Simulation summary

Bi2FeGaO6 [R3] by HSE06 → calculated energy band gap 3.42 eV
ZrSe3 [P2_1/m] by HSE06 → calculated energy band gap 0.70 eV [experimental value: optical gap = 1.25 eV (ZrSe3 type)]
GeS2 [P4_2/nmc] by HSE06 → calculated energy band gap 2.26 eV [experimental value: GeS2 (amorphous): optical gap = 3.07 eV]
CsCd4As3 [P4/mmm] by an optimally tuned hybrid with spin-orbit coupling → calculated energy band gap 0.76 eV
Ca3MgFe2(CO3)6 [P-1] by r²SCAN+U → calculated energy band gap 3.35 eV
BaSrTi2O6 [I4mm] by an optimally tuned hybrid with spin-orbit coupling → calculated energy band gap 3.61 eV [experimental value: Ba0.5Sr0.5TiO3 (alloy, Pm-3m): optical gap = 3.96 eV (film)]
Cs2Cd3Te4 [Ibam] by DD-RSH-CAM with spin-orbit coupling → calculated energy band gap 2.80 eV [experimental value: band gap = 2.45 eV (direct)]
InAl2P3 [Cc] by r²SCAN+rVV10 → calculated energy band gap 1.90 eV
monoclinic Ga2S3 [Cc] by r²SCANh → calculated energy band gap 3.00 eV [experimental value: band gap = 3.2 eV]
Ra4ZrO6 [R-3c] by HSE06 → calculated energy band gap 3.83 eV
NbBO4 [F-43m] by HSE06 → calculated energy band gap 6.19 eV
GaAlSbAs [R3m] by HSE06+D3 → calculated energy band gap 0.35 eV
Na2UGeO6 [P4_2/m] by r²SCAN+rVV10 → calculated energy band gap 2.70 eV
Li2CdSnS4 [Pmn21] by HSE06 → calculated energy band gap 3.09 eV [experimental value: band gap = 3.26 eV (orthorhombic)]
TlMg8Sc15O32 [R-3m], treated as non-magnetic by r²SCAN0 → calculated energy band gap 6.18 eV
AgZnGaS3 [C222_1] by DD-r²SCANH with spin-orbit coupling → calculated energy band gap 2.84 eV